DFT results

rev-vdW-DF2 gives SiH* on Rh(100) (lateral cell area: 1.16 nm²) an integral formation energy per adsorbate at 0.9 nm⁻², SiH4(g)/H2(g) references of -2.55 eV, an integral formation energy per adsorbate at 5.2 nm⁻², SiH4(g)/H2(g) references of -2.66 eV, an integral formation energy per adsorbate at 7.7 nm⁻², SiH4(g)/H2(g) references of -2.63 eV, an integral formation energy per adsorbate at 10.3 nm⁻², SiH4(g)/H2(g) references of -2.44 eV, an integral formation energy per adsorbate at 12.0 nm⁻², SiH4(g)/H2(g) references of -2.23 eV and an integral formation energy per adsorbate at 13.8 nm⁻², SiH4(g)/H2(g) references of -2.01 eV.

rev-vdW-DF2 predicts that an adsorbed CH3CH(CH2)CH3 layer on ZrAl3(110) (D0₂₃ structure, Al-terminated) (lateral cell area: 1.47 nm²) (remark: not checked against measurements) has an integral formation energy per adsorbate at 0.7 nm⁻², CH4(g)/H2(g) references of 2.01 eV, an integral formation energy per adsorbate at 1.4 nm⁻², CH4(g)/H2(g) references of 2.01 eV, an integral formation energy per adsorbate at 2.0 nm⁻², CH4(g)/H2(g) references of 1.98 eV, an integral formation energy per adsorbate at 2.7 nm⁻², CH4(g)/H2(g) references of 1.99 eV, an integral formation energy per adsorbate at 3.4 nm⁻², CH4(g)/H2(g) references of 2.00 eV and an integral formation energy per adsorbate at 4.1 nm⁻², CH4(g)/H2(g) references of 2.01 eV.

RPBE//rev-vdW-DF2 predicts that an adlayer of CH3O on Ir(100) (1.19 nm² cell) has a mean energy of formation per adspecies at a surface density of 8.4 nm⁻², relative to CH4(g), H2O(g) and H2(g) of 1.91 eV and a mean energy of formation per adspecies at a surface density of 10.1 nm⁻², relative to CH4(g), H2O(g) and H2(g) of 2.24 eV.

optB88-vdW//rev-vdW-DF2 gives an adlayer of atomic Cl on Al/Cu-terminated η2-CuAl(001) (axes b < c < a) (lateral cell area: 1.23 nm²) (remark: not checked against measurements) an E_form per adsorbate (mean, 0.8 nm⁻², Cl2(g) reference) of -2.73 eV, an E_form per adsorbate (mean, 4.1 nm⁻², Cl2(g) reference) of -2.60 eV and an E_form per adsorbate (mean, 5.7 nm⁻², Cl2(g) reference) of -2.46 eV.